CaRu2O4 [Pnma, no. 62]
functional: r2SCAN
largest local moment: 0.51 μ_B
magnetization: 0.00 T
E(lowest non-FM order) − E(FM): -3 meV per magnetic atom

TiNb4Te8 [P63/mmc, no. 194]
functional: r2SCAN
remark: the magnetic order is undecided
largest local moment: 0.90 μ_B
magnetization: 0.00 T
magnitude of the spin polarisation of the Fermi-level density of states: 0.00 %